First-principles data

Task: estimate the RPBE result for Cu self-diffusion along the coincidence interface of Cu(111) with Ti-terminated TiN(111) (near-coincidence 4:3 cell, rotated through 30°, TiN layer under -2.4% and -2.4% in-plane strain) (remark: the same calculation in r2SCAN missed its lab check; an idealized interface).
Answer: migration barrier of the Cu vacancy (along [-101]) 0.30 eV, migration barrier of the Cu vacancy (along [1-21]) 0.30 eV, migration barrier of the Cu self-interstitial (along [-101]) 0.05 eV and migration barrier of the Cu self-interstitial (along [1-21]) 0.05 eV